First-principles data

When an In atom (with a share of the trapped electrons; neighbours O at 2.06, 2.14, 2.15, 2.24 and 2.28 Å; nearest metal In at 3.04 Å; 2.02 Å from the defect) at an O vacancy (charge 0; the missing O was bonded to 4 In; nearest metals In at 1.9 Å, In at 2.0 Å, In at 2.4 Å, In at 2.5 Å and In at 3.6 Å) in amorphous In<sub>2</sub>O<sub>3</sub> (a-In<sub>2</sub>O<sub>3</sub>) is calculated with r²SCAN (remark: such values missed their lab check, which had only other elements; a learned potential made the glass; it may ionize in a larger cell), the QCC C_Q for In-115 is -177 MHz and the EFG asymmetry parameter η is 0.55.